Calculated properties

Formula & System & Method & Remark & Result \\
\hline
a 3-atom Bi cluster on β-Si3N4(10-10) with 4.5 NH2 and 4.5 NH per nm² & lowest heaped or upright form & r2SCAN+rVV10 & - & shortest Bi-Bi distance within the cluster 2.92 Å; shortest distance to a surface N atom 2.46 Å; net Bader charge on the cluster -0.06 e; net Hirshfeld spin moment on the cluster 0.9 μB; adhesion energy against the free cluster frozen in this shape (positive if bound) 1.19 eV \\
3-atom bismuth cluster on the (111) surface of aluminum & most stable flat-lying geometry & r2SCAN+rVV10 & - & shortest Bi-Bi distance within the cluster 3.15 Å; shortest distance to a surface Al atom 2.78 Å; net Hirshfeld spin moment on the cluster 0.0 μB; adhesion energy against the free cluster frozen in this shape (positive if bound) 6.16 eV \\
Bi2 cluster on defective freestanding 1L-MoS2, with 1 of every 16 top-face S atoms missing & most stable flat-lying geometry & r2SCAN+rVV10 & the flat form isn't level & shortest Bi-Bi distance within the cluster 2.99 Å; shortest distance to a surface S atom 2.53 Å; net Bader charge on the cluster 0.46 e; net Hirshfeld spin moment on the cluster 0.0 μB; adhesion energy against the free cluster frozen in this shape (positive if bound) 1.96 eV \\